Within r²SCAN+rVV10, the HI adsorption complex on clean Ir(111) (non-dissociative adsorption, θ = 0.98 nm⁻²) (remark: at best metastable, as a reacted form is lower in r2SCAN+rVV10) is found to have a shortest adsorbate–surface I–Ir distance of 2.66 Å and a largest change in iodine-hydrogen bond length on adsorption of 0.027 Å.

Within rev-vdW-DF2, HI adsorbate on IrSi(011) with Si termination, indexed with axes b < a < c (remark: some starts fell apart, so it may be short-lived) is found to have a shortest I-Ir distance (adsorbate I, surface Ir) of 2.96 Å and a d_I–H of the adsorbed species of 1.67 Å.